Calculated properties

We ran r2SCAN+rVV10 on an unsupported 6-cation-layer (010) slab cleaved from ferroelectric o-ZrO2 (Pca21) (bulk P along [001], 1 surface oxygen per face per 27 Å² cell replaced, each by 2 fluorine atoms) (remark: not checked against measurements) and found that its ECoN in cation layer 1 from the surface (mean of both sides) is 5.75, its ECoN in cation layer 2 from the surface (mean of both sides) is 6.7 and its ECoN in cation layer 3 from the surface (mean of both sides) is 6.8.
When a slab model of the monoclinic Hf0.5Zr0.5O2 (001) surface (P21/c, free-standing, 6 cation layers) (hafnium and zirconium occupying alternate planes, 2 HCl added to each face of the 27 Å² cell) is calculated with r2SCAN+rVV10 (remark: not checked against measurements; sensitive to the arrangement of H), the effective coordination number (ECoN) of cation layer 1 from the higher-vacuum-level surface is 6.7, the effective coordination number (ECoN) of cation layer 2 from the higher-vacuum-level surface is 6.6, the effective coordination number (ECoN) of cation layer 3 from the higher-vacuum-level surface is 6.7, the effective coordination number (ECoN) of cation layer 4 from the higher-vacuum-level surface is 6.7, the effective coordination number (ECoN) of cation layer 5 from the higher-vacuum-level surface is 6.6 and the effective coordination number (ECoN) of cation layer 6 from the higher-vacuum-level surface is 6.6.